According to HSE06, Cr1 O4 Ta1 (Cmmm) has a largest sphere-integrated Cr moment magnitude of 2.48 μ_B.
At the HSE06 level, F6 Mn1 Mo1 (P-1) shows a largest sphere-integrated Mn moment magnitude of 4.22 μ_B and a largest sphere-integrated Mo moment magnitude of 1.10 μ_B.
At the HSE06 level, F2 Mn1 Sb1 (R-3m) shows a largest sphere-integrated Mn moment magnitude of 4.27 μ_B.
At the HSE06 level, Ni1 Se5 (Cmmm) shows a largest sphere-integrated Ni moment magnitude of 1.20 μ_B.
At the HSE06 level, CaFeV(P2O7)2 (P1) shows a largest sphere-integrated Fe moment magnitude of 3.40 μ_B and a largest sphere-integrated V moment magnitude of 0.79 μ_B.
At the HSE06 level, Cu3 Ge5 K2 O14 (P-1) shows a largest sphere-integrated Cu moment magnitude of 0.75 μ_B and a largest sphere-integrated O moment magnitude of 0.14 μ_B.
At the HSE06 level, Cu1 O4 Pt1 Rb2 (Amm2) shows a largest sphere-integrated Pt moment magnitude of 0.46 μ_B.
According to HSE06, Ag2 Br6 Cu1 Pd1 (P1) has a largest sphere-integrated Cu moment magnitude of 0.52 μ_B.